Calculated properties

- ThCr2Si2-type LaPd$_{2}$As$_{2}$, neutral palladium-on-lanthanum antisite (Pd$_{\mathrm{La}}$), 25-atom cell, from the pure elements: GGA-PBEsol (remark: doubtful: it includes the strain energy of another functional's geometry) formation energy 4.3 eV
- cubic AlP, neutral aluminum vacancy (V$_{\mathrm{Al}}$), 32-atom cell, P-rich: PET-OMat-S (machine-learned potential) formation energy 4.1 eV
- HfTiC$_{2}$ (space group R$\bar{3}$m, No. 166), neutral carbon vacancy (V$_{\mathrm{C}}$), 28-atom cell, from the pure elements: DFT-LDA formation energy 1.1 eV
- MgPbC$_{2}$N$_{4}$ (space group C2/m, No. 12), neutral magnesium vacancy (V$_{\mathrm{Mg}}$), 32-atom cell, from the pure elements: r²SCAN (remark: doubtful: it includes the strain energy of another functional's geometry) formation energy 6.0 eV
- La2Ti2SiO9 (space group C2/m), neutral Si-on-Ti antisite (site 1 of 2), 28-atom cell, from the pure elements: SevenNet-l3i5 (machine-learned potential) formation energy 1.4 eV
- HfSnS$_{2}$Se$_{2}$ (space group P2/m, No. 10), neutral sulfur-on-tin antisite (S$_{\mathrm{Sn}}$), 24-atom cell, from the pure elements: DFT-LDA (remark: doubtful: it includes the strain energy of another functional's geometry) formation energy 1.8 eV
- ReMo3S7Te (space group P3m1), neutral interstitial F atom (F_i), pure-element reservoirs, 36-atom supercell: rVV10 formation energy -2.3 eV
- Cu$_{3}$NbSe$_{2}$S$_{2}$ (space group Cmm2, No. 35), neutral niobium vacancy (V$_{\mathrm{Nb}}$), 32-atom cell, from the pure elements: SCAN (remark: doubtful: it includes the strain energy of another functional's geometry) formation energy 5.6 eV